Simulation summary

compound  symmetry  functional  Drude plasma energy ħω_p [eV]
FeCo5  Cmmm  r2SCAN, from the optical spectrum  7.16